non-crystalline In-Zn oxide of metal composition In:Zn = 1:3, Zn atom (bonded to 3 O; to 4 O without the defect; 1.85 Å from the defect) at an O vacancy (charge 0; the missing O was bonded to 1 In and 3 Zn; nearest metals In at 1.7 Å, Zn at 1.8 Å, Zn at 2.1 Å, Zn at 2.5 Å and In at 3.3 Å) by LAK on r²SCAN geometries (remark: such values missed their lab check; a learned potential made the glass; it may ionize in a larger cell) → QCC C_Q for Zn-67 16.8 MHz
non-crystalline Ga-Zn oxide of metal composition Ga:Zn = 1:2, Zn atom (bonded to 4 O; 3.92 Å from the defect) at an O vacancy holding one H (charge -1; as H on metal; the missing O was bonded to 4 Zn; nearest metals Zn at 1.7 Å, Zn at 2.0 Å, Zn at 2.3 Å, Zn at 2.7 Å and Zn at 3.3 Å) by HSE06 on r²SCAN geometries (remark: such values missed their lab check; a learned potential made the glass; it may ionize in a larger cell; metals trap two of the electrons, and in HSE06 such forms are almost never as stable as charge +1; includes a lasting rearrangement of the glass) → QCC C_Q for Zn-67 -17.1 MHz
amorphous In-Ga-Zn oxide (In:Ga:Zn = 5:1:3), Zn atom (bonded to 4 O; 2.37 Å from the defect) at interstitial H (charge -1; as a hydroxyl; nearest metals Zn at 2.4 Å, Zn at 2.5 Å, In at 2.7 Å, In at 3.0 Å and Zn at 3.1 Å) by r2SCAN (remark: such values missed their lab check; a learned potential made the glass; it may ionize in a larger cell; metals trap two of the electrons, and in HSE06 such forms are almost never as stable as charge +1; the sign means little, as η is near 1) → QCC C_Q for Zn-67 -20.8 MHz, asymmetry parameter η of the electric field gradient tensor 0.96
amorphous mixed oxide of indium, gallium and zinc in the atomic proportions 1:3:6, Zn atom (bonded to 4 O; 3.73 Å from the defect) at an O vacancy holding one H (charge -1; as H on metal; the missing O was bonded to 1 Ga and 2 Zn; nearest metals Ga at 1.8 Å, Zn at 1.9 Å, Zn at 2.5 Å, Ga at 2.9 Å and Zn at 3.4 Å) by LAK on r²SCAN geometries (remark: such values missed their lab check; a learned potential made the glass; it may ionize in a larger cell; metals trap two of the electrons, and in HSE06 such forms are almost never as stable as charge +1) → QCC C_Q for Zn-67 -16.7 MHz
amorphous mixed oxide of indium, gallium and zinc in the atomic proportions 1:3:2, Zn atom (bonded to 4 O; 3.23 Å from the defect) at an O vacancy (charge 0; the missing O was bonded to 2 In and 2 Zn; nearest metals Zn at 1.4 Å, In at 1.8 Å, Zn at 2.3 Å, In at 3.1 Å and Zn at 3.2 Å) by HSE06 on r²SCAN geometries (remark: such values missed their lab check; a learned potential made the glass) → QCC C_Q for Zn-67 16.3 MHz
non-crystalline Ga-Zn oxide of metal composition Ga:Zn = 2:1, Zn atom (with a share of the trapped electrons; neighbours O at 2.04, 2.05 and 2.07 Å; nearest metal Ga at 2.42 Å; 5.19 Å from the defect) at interstitial H (charge -1; as a hydroxyl; nearest metals Ga at 2.4 Å, Ga at 2.6 Å, Ga at 2.8 Å, Ga at 2.9 Å and Ga at 3.1 Å) by r2SCAN (remark: such values missed their lab check; a learned potential made the glass; metals trap two of the electrons) → QCC C_Q for Zn-67 15.2 MHz, asymmetry parameter η of the electric field gradient tensor 0.69
non-crystalline Ga-Zn oxide of metal composition Ga:Zn = 1:5, Zn atom (bonded to 4 O; 2.40 Å from the defect) at interstitial H (charge +1; as a hydroxyl; nearest metals Zn at 2.4 Å, Zn at 2.5 Å, Zn at 2.5 Å, Zn at 2.6 Å and Zn at 2.8 Å) by HSE06 on r²SCAN geometries (remark: such values missed their lab check; a learned potential made the glass; includes a lasting rearrangement of the glass) → QCC C_Q for Zn-67 28.9 MHz
non-crystalline In-Zn oxide of metal composition In:Zn = 1:5, Zn atom (bonded to 4 O and 1 H; to 4 O without the defect; 1.68 Å from the defect) at an O vacancy holding two H (charge 0; as two H on metals; the missing O was bonded to 4 Zn; nearest metals Zn at 1.9 Å, Zn at 1.9 Å, Zn at 2.3 Å, Zn at 2.4 Å and Zn at 3.1 Å) by r2SCAN (remark: such values missed their lab check; a learned potential made the glass) → QCC C_Q for Zn-67 29.2 MHz, asymmetry parameter η of the electric field gradient tensor 0.78
amorphous In-Zn oxide (In:Zn = 1:2), Zn atom (neighbours O at 1.94, 1.94 and 1.98 Å; H at 1.81 Å; nearest metal Zn at 2.73 Å; 1.81 Å from the defect) at an O vacancy holding one H (charge +1; as H on metal; the missing O was bonded to 4 Zn; nearest metals Zn at 1.9 Å, Zn at 1.9 Å, Zn at 2.0 Å, Zn at 2.5 Å and Zn at 3.5 Å) by r2SCAN (remark: such values missed their lab check; a learned potential made the glass; the sign means little, as η is near 1) → QCC C_Q for Zn-67 15.4 MHz, asymmetry parameter η of the electric field gradient tensor 0.88
amorphous mixed oxide of indium, gallium and zinc in the atomic proportions 5:1:6, Zn atom (bonded to 4 O at 1.92 to 2.01 Å), defect-free, quenched sample 6 by HSE06 on r²SCAN geometries (remark: such values missed their lab check; a learned potential made the glass) → QCC C_Q for Zn-67 29.8 MHz
a-InGaZnO4, Zn atom (bonded to 4 O; 3.31 Å from the defect) at an O vacancy with one H 4.0 Å away (charge -1; as H on metal; the missing O was bonded to 1 In, 1 Ga and 1 Zn; the metals nearest to the vacant site are Ga at 1.4 Å, In at 1.7 Å, Zn at 2.2 Å, Zn at 3.3 Å and In at 3.5 Å) by LAK on r²SCAN geometries (remark: such values missed their lab check; a learned potential made the glass; metals trap two of the electrons, and in HSE06 such forms are almost never as stable as charge +1) → QCC C_Q for Zn-67 17.4 MHz
amorphous mixed oxide of indium, gallium and zinc in the atomic proportions 1:4:1, Zn atom (bonded to 4 O and 1 H; to 5 O without the defect; 1.84 Å from the defect) at interstitial H (charge -1; as H on metal; nearest metals Ga at 1.7 Å, Zn at 1.8 Å, Ga at 2.8 Å, Ga at 3.0 Å and Ga at 3.1 Å) by LAK on r²SCAN geometries (remark: such values missed their lab check; a learned potential made the glass; usually not the lowest form at this charge) → QCC C_Q for Zn-67 -26.9 MHz
amorphous In-Ga-Zn oxide (In:Ga:Zn = 2:1:2), Zn atom (bonded to 4 O; 3.40 Å from the defect) at an O vacancy holding one H (charge +1; as H on metal; the missing O was bonded to 2 In and 1 Ga; nearest metals In at 2.0 Å, Ga at 2.0 Å, In at 2.1 Å, Ga at 3.2 Å and Zn at 3.6 Å) by HSE06 on r²SCAN geometries (remark: such values missed their lab check; a learned potential made the glass; includes a lasting rearrangement of the glass) → QCC C_Q for Zn-67 -21.0 MHz
amorphous In-Ga-Zn oxide (In:Ga:Zn = 10:1:1), Zn atom (bonded to 5 O at 1.90 to 2.23 Å), defect-free, quenched sample 5 by r2SCAN (remark: such values missed their lab check; a learned potential made the glass) → QCC C_Q for Zn-67 -18.7 MHz, asymmetry parameter η of the electric field gradient tensor 0.85
amorphous In-Ga-Zn oxide (In:Ga:Zn = 1:1:4), Zn atom (bonded to 4 O; 3.82 Å from the defect) at an O vacancy holding one H (charge +1; as H on metal; the missing O was bonded to 1 In, 1 Ga and 2 Zn; nearest metals Ga at 1.8 Å, Zn at 2.0 Å, In at 2.5 Å, Zn at 2.6 Å and Ga at 3.2 Å) by HSE06 on r²SCAN geometries (remark: such values missed their lab check; a learned potential made the glass) → QCC C_Q for Zn-67 -27.9 MHz
amorphous In-Zn oxide (In:Zn = 1:1), Zn atom (bonded to 4 O; 2.34 Å from the defect) at interstitial H (charge -1; as a hydroxyl; nearest metals Zn at 2.3 Å, Zn at 2.5 Å, In at 2.8 Å, Zn at 3.3 Å and In at 3.3 Å) by HSE06 on r²SCAN geometries (remark: such values missed their lab check; a learned potential made the glass; it may ionize in a larger cell; metals trap two of the electrons, and in HSE06 such forms are almost never as stable as charge +1) → QCC C_Q for Zn-67 31.6 MHz
amorphous In-Ga-Zn oxide (In:Ga:Zn = 3:2:1), Zn atom (bonded to 5 O; 3.68 Å from the defect) at interstitial H (charge -1; as a hydroxyl; nearest metals Ga at 2.5 Å, In at 2.7 Å, In at 2.9 Å, In at 2.9 Å and In at 3.0 Å) by r2SCAN (remark: such values missed their lab check; a learned potential made the glass; it may ionize in a larger cell; metals trap two of the electrons, and in HSE06 such forms are almost never as stable as charge +1; includes a lasting rearrangement of the glass; the sign means little, as η is near 1) → QCC C_Q for Zn-67 10.2 MHz, asymmetry parameter η of the electric field gradient tensor 0.94
amorphous mixed oxide of indium, gallium and zinc in the atomic proportions 2:1:3, Zn atom (bonded to 5 O at 1.95 to 2.16 Å), defect-free, quenched sample 4 by HSE06 on r²SCAN geometries (remark: such values missed their lab check; a learned potential made the glass) → QCC C_Q for Zn-67 9.9 MHz
amorphous In-Zn oxide (In:Zn = 2:1), Zn atom (bonded to 4 O at 1.94 to 2.09 Å), defect-free, quenched sample 6 by r2SCAN (remark: such values missed their lab check; a learned potential made the glass) → QCC C_Q for Zn-67 -21.6 MHz, asymmetry parameter η of the electric field gradient tensor 0.85
amorphous In-Ga-Zn oxide (In:Ga:Zn = 2:3:1), Zn atom (bonded to 4 O; 3.49 Å from the defect) at an O vacancy (charge 0; the missing O was bonded to 1 In and 2 Ga; nearest metals In at 1.3 Å, Ga at 1.8 Å, Ga at 2.4 Å, In at 3.3 Å and Zn at 3.5 Å) by LAK on r²SCAN geometries (remark: such values missed their lab check; a learned potential made the glass) → QCC C_Q for Zn-67 16.2 MHz
amorphous mixed oxide of indium, gallium and zinc in the atomic proportions 3:1:1, Zn atom (bonded to 4 O at 1.91 to 2.02 Å), defect-free, quenched sample 6 by HSE06 on r²SCAN geometries (remark: such values missed their lab check; a learned potential made the glass) → QCC C_Q for Zn-67 16.0 MHz
non-crystalline Ga-Zn oxide of metal composition Ga:Zn = 1:1, Zn atom (bonded to 4 O at 1.89 to 2.01 Å), defect-free, quenched sample 3 by r2SCAN (remark: such values missed their lab check; a learned potential made the glass) → QCC C_Q for Zn-67 -18.5 MHz, asymmetry parameter η of the electric field gradient tensor 0.10
amorphous mixed oxide of indium, gallium and zinc in the atomic proportions 1:2:1, Zn atom (bonded to 4 O at 1.91 to 2.04 Å), defect-free, quenched sample 6 by HSE06 on r²SCAN geometries (remark: such values missed their lab check; a learned potential made the glass) → QCC C_Q for Zn-67 -16.3 MHz
non-crystalline In-Zn oxide of metal composition In:Zn = 5:1, Zn atom (bonded to 5 O at 2.00 to 2.32 Å), defect-free, quenched sample 7 by HSE06 on r²SCAN geometries (remark: such values missed their lab check; a learned potential made the glass) → QCC C_Q for Zn-67 24.8 MHz
amorphous In-Ga-Zn oxide (In:Ga:Zn = 4:2:3), Zn atom (bonded to 4 O; 3.40 Å from the defect) at an O vacancy holding two H (charge 0; as two H on metals; the missing O was bonded to 1 In, 1 Ga and 2 Zn; nearest metals Ga at 1.6 Å, Zn at 1.9 Å, In at 2.5 Å, Zn at 2.7 Å and Zn at 3.4 Å) by HSE06 on r²SCAN geometries (remark: such values missed their lab check; a learned potential made the glass) → QCC C_Q for Zn-67 8.6 MHz
amorphous Ga-Zn oxide (Ga:Zn = 5:1), Zn atom (bonded to 4 O at 1.93 to 2.05 Å), defect-free, quenched sample 4 by r2SCAN (remark: such values missed their lab check; a learned potential made the glass) → QCC C_Q for Zn-67 -9.7 MHz, asymmetry parameter η of the electric field gradient tensor 0.49